Calculated properties

When the etch step (*Si)(*SiH)2SiH + NH3(g) → (*Si)(*SiH)SiH(NH2) + *SiH2 (NH3 breaking the Si-Si chain bond) on Si(110), with one H on each top Si atom (1.25 nm² cell) is calculated with HSE06-D3(BJ)//r²SCAN+rVV10 with a CCSD(T) cluster correction (remark: r2SCAN+rVV10 missed its lab check on barriers), the activation barrier relative to the adsorbed reactants is 1.99 eV, the ΔE‡ measured from the separated reactants is 1.84 eV, the E_a (reverse) is 1.25 eV and the effective barrier (largest energy rise from an earlier to a later state along the pathway) is 1.99 eV. We ran rev-vdW-DF2//r²SCAN+rVV10 on the reaction Ru(chd)(CO)3 → Ru(CO)3* + chd* (Ru(chd)(CO)3 = tricarbonyl(1,3-cyclohexadiene)ruthenium) on bare Mo(110) (1.12 nm² cell) (remark: r2SCAN+rVV10 missed its lab check on barriers; from a constrained structure, not a true saddle) and found that its activation energy from the adsorbed state is 0.93 eV and its transition-state energy referenced to the reactants at infinite separation is -4.16 eV. We ran HSE06-D3(BJ)//r²SCAN+rVV10 on the reaction H(g) + Cl* → HCl(g) (abstraction by a radical) at a surface Si atom on 4H-SiC(11-20) with all other sites capped by H (H on an adjacent C, 1.07 nm² surface cell) (remark: r2SCAN+rVV10 missed its lab check on barriers) and found that its activation barrier relative to the adsorbed state is 0.58 eV, its apparent barrier referenced to separated reactants is 0.56 eV, its E_a,rev (from adsorbed products) is 0.35 eV and its max(E_j − E_i) over all states i and later states j of the reaction path, including the desorbed state is 0.58 eV. When the reaction O-H* + SiMe3(NMe2) → O-SiMe3* + HNMe2 (first ligand exchange) on α-quartz SiO2(0001) with 9.7 geminal silanols per nm² (1.44 nm² supercell) is calculated with rev-vdW-DF2//r²SCAN+rVV10 (remark: r2SCAN+rVV10 missed its lab check on barriers), the activation barrier relative to the adsorbed state is 0.50 eV, the apparent barrier referenced to separated reactants is -0.25 eV, the E_a,rev (from adsorbed products) is 0.81 eV and the max(E_j − E_i) over all states i and later states j of the reaction path, including the desorbed state is 0.50 eV. We ran ωB97M-V//r²SCAN+rVV10 on the ligand transfer F* + SiCl4 → Cl* + SiFCl3, which hands Cl to a top Zn atom (originally bonded to 5 F) on ZnF2 (110) (1.65 nm² supercell) (remark: r2SCAN+rVV10 missed its lab check on barriers) and found that its activation barrier relative to the adsorbed state is 0.60 eV, its energy of the TS referenced to the separated reactants is -0.16 eV, its reverse activation barrier relative to the adsorbed products is 0.85 eV and its largest cumulative energy rise from any state to a later one on the reaction and desorption pathway is 0.60 eV. We ran RPBE//r²SCAN+rVV10 on the reaction GeH3* + H* → GeH2* + H2(g) (elimination from an adsorbed fragment; the group's H leaves with the other site's H) at the two atoms of one dimer (Ge-GeH3 and Ge-H) on otherwise H-passivated Ge(001)-2×1 surface (2.56 nm² supercell) (remark: not checked against measurements; a lower path may exist; may be too high, as the path was followed without spin) and found that its barrier height is 1.73 eV. We ran r²SCAN+rVV10 on the reaction HfCl4 → HfCl3* + Cl* (dissociative adsorption) on bare monoclinic ZrO2(-111) (1.33 nm² cell) (remark: this method missed its lab check on barriers; a lower path may exist) and found that its activation barrier relative to the adsorbed state is 0.85 eV, its apparent barrier referenced to separated reactants is -2.57 eV and its energy barrier of the reverse step is 0.47 eV. When the reaction H(g) + H* → H2(g) (abstraction by a radical) at a surface P atom on H-passivated InP(001) with a 2×2 reconstruction (one H per dimer, 1.39 nm² cell) is calculated with r²SCAN+rVV10 (remark: this method missed its lab check on barriers; no saddle was found), the reaction barrier referenced to the starting point of the path is 0.00 eV and the max(E_j − E_i) over all states i and later states j of the reaction path, including the desorbed state is 0.08 eV. When the reaction P (second layer) + Si (top layer) → P (top layer) + Si (second layer) (direct exchange between the top two layers; the two bonded atoms swap places directly, with no adatom or vacancy to help) on clean Si(001)-2×1, strained by +3.0% in its plane (2.51 nm² cell) is calculated with rev-vdW-DF2//r²SCAN+rVV10 (remark: not checked against measurements; a bare dimer is flat rather than buckled in some state; on this stretched face a flat dimer may be lower), the barrier height is 1.24 eV and the energy barrier of the reverse step is 1.70 eV. We ran optB88-vdW//r²SCAN+rVV10 on the reaction HfCp(NMe2)3 → Hf(C5H5)(NMe2)2* + NMe2* (HfCp(NMe2)3 = (cyclopentadienyl)tris(dimethylamido)hafnium) at a full inhibitor layer of CF3COOH (bound by CF3COOH → C2O2F3* + ½ H2; 6.3 per nm²), less one molecule per cell, on clean Ru(0001) surface (surface cell area 1.57 nm²) (remark: not checked against measurements; an unconfirmed saddle; the adsorbed precursor is ionized, so this holds only at about one per cell; the inhibitors move aside, over an unknown barrier) and found that its activation energy from the adsorbed state is 2.10 eV. We ran optB88-vdW//r²SCAN+rVV10 on the reaction C4H12NSi* + H2 → C4H13NSi + H* at a full inhibitor layer of bis(dimethylamino)dimethylsilane (bound by SiMe2(NMe2)2 → SiC4H12N* + C2H6N*; 1.3 per nm²) on bare W(110) (1.48 nm² cell) (remark: r2SCAN+rVV10 missed its lab check on layers' densities and losses; the products lie above the transition state; the saddle covers only an earlier part of the step; the saddle may be that of another motion) and found that its activation energy from the adsorbed state is 0.24 eV and its transition-state energy referenced to the reactants at infinite separation is 0.17 eV. We ran HSE06-D3(BJ)//r²SCAN+rVV10 with a ωB97M-V cluster correction on the reaction Sn (second layer) + Ge (top layer) → Sn (top layer) + Ge (second layer) (direct exchange between the top two layers; the two bonded atoms swap places directly, with no adatom or vacancy to help) on H-covered Ge(001)-2×1 (2.56 nm² cell) (remark: not checked against measurements) and found that its barrier height is 3.30 eV, its energy barrier of the reverse step is 3.25 eV and its overall reaction barrier, maximum energy rise from any state to a subsequent state is 3.30 eV. When the reaction Ru(EtCp)2 → C14H17Ru* + H* (dissociative adsorption) on Ir(111), with a quarter layer of O in fcc hollows (2×2) (1.02 nm² supercell) is calculated with RPBE//r²SCAN+rVV10 (remark: r2SCAN+rVV10 missed its lab check on barriers; a higher saddle may lie on the way), the activation barrier relative to the adsorbed state is 0.97 eV, the apparent barrier referenced to separated reactants is 1.45 eV, the energy barrier of the reverse step is 0.25 eV and the overall reaction barrier, maximum energy rise from any state to a subsequent state is 1.45 eV. We ran r²SCAN on r²SCAN+rVV10 geometries on the reaction Si-O + NH3 → Si-NH2 + H-O of one molecule with one Si-O bond in amorphous Si4O5N2 (at the bond with the lowest transition state found) (remark: barely checked against measurements; a learned potential made the glass; probably about 0.2 eV too low, to judge by coupled cluster on molecules) and found that its E_act with respect to the molecule's most favorable state next to the bond is 0.59 eV. We ran rev-vdW-DF2//r²SCAN+rVV10 on the reaction O-H* + O-ZnEt* → (O)2Zn* + C2H6 (later ligand exchange; following O-H* + ZnEt2 → O-ZnEt* + C2H6; the grafted Zn is bonded to one O and one OH of the surface) on hexagonal wurtzite ZnO(0001) surface hydroxylated with 5.6 bridge-bonded OH per nm² (1.08 nm² supercell) (remark: r2SCAN+rVV10 missed its lab check on barriers; may be largely strain; the polar slab has an unscreened field) and found that its barrier height is 1.37 eV and its E_a,rev (from adsorbed products) is 0.70 eV. When the reaction SiHCl3(g) → SiHCl2* + Cl* (dissociative adsorption) at the two atoms of one dimer (bare Si and bare Si) on H-passivated Si(001)-2×1, except at the reaction site, with a single subsurface As atom just below that site (2.36 nm² supercell) is calculated with r²SCAN+rVV10 (remark: this method missed its lab check on barriers), the activation barrier relative to the adsorbed state is 0.26 eV, the apparent barrier referenced to separated reactants is -0.12 eV, the energy barrier of the reverse step is 1.46 eV and the overall reaction barrier, maximum energy rise from any state to a subsequent state is 0.26 eV.